DFT results

At the DFT-PBEsol level, the 1/2⟨110⟩ 60° dislocation in Cu (Fm-3m) (Burgers vector 1/2⟨110⟩, line along ⟨110⟩, glide plane (111), dipole array with cores 22 Å apart) (remark: not checked against measurements) shows a dislocation formation volume per unit length of 1.7 Å³/Å.